formula & case & theory & remark & Hf 4f7/2 core-level binding energy (CLBE, from the surface's pre-adsorption vacuum level, aligned to one measured peak) [eV] \\
\hline
clean (001)-oriented monoclinic HfO$_{2}$ surface & surface Hf atom (bonded to 6 O, and to Cl of the adsorbate; 1.1 Å below the adsorbate-free surface's top heavy atom) beside reacted AlCl3 (split into AlCl2 (on Hf and O) and Cl (on Hf)), surface coverage 0.95 nm⁻² & HSE06 ΔSCF on r2SCAN+rVV10 geometries & its lab check passed, but had no case like this; the surface is metastable, as it has a lower form; its calibration, in a metal, may not carry over; other products may be lower; less sure for a transition metal in a compound & 22.24 \\